(11-20)-oriented rhombohedral RhPt3 surface (#166), 12.4 Å film by r2SCAN+SOC => average DOS within approximately ±0.2 eV of the Fermi level 1.635 states/eV per atom
(101)-oriented tetragonal iron diindium tetraselenide surface (#121), 15.4 Å film by r2SCAN meta-GGA => mean nearest-neighbour (NN) spacing 2.474 angstrom, film thickness t from the outermost nuclear positions 14.49 angstrom, minimum interatomic distance 2.369 angstrom
W2S3Se (P1), Te substituting for S (site 2 of 3), 1 in 18 by DD-r2SCANH => theoretical width of the largest electronic gap close to E_F 1.539 eV, theoretical E_gap (HOMO-LUMO) 1.539 eV
(110)-oriented tetragonal Sc4ZrRh5 surface (#123), 6.8 Å film by r2SCAN meta-GGA => mean nearest-neighbour (NN) spacing 2.726 angstrom, film thickness t from the outermost nuclear positions 4.720 angstrom, minimum interatomic distance 2.657 angstrom